Ir [Fm-3m, no. 225], random distribution of interstitial nitrogen, 5.8 per 100 lattice sites, atoms at rest, averaged over directions
functional: LDA + Kubo-Greenwood on PBEsol geometries
remark: not checked against measurements
residual resistivity ρ0: 23.9 μΩ-cm
residual resistivity per unit defect concentration: 4.1 μΩ cm per % of sites